DFT results

[DFT (LDA)] cubic BaSrScSbO₆ (No. 216) (remark: doubtful: the cell and its end members may not have kept one structure): ΔE_mix vs. Fm-3m Ba₂ScSbO₆ and Fm-3m Sr₂ScSbO₆ = 4.034 meV/atom